Formula  Case  Theory  Energy relative to the unstrained cell [meV/atom]  Mean in-plane stress, positive in tension [GPa]
face-centered cubic Co  under biaxial strain of -0.5% in the (110) plane  MACE-MPA-0 (machine-learned potential)  0.716  -2.132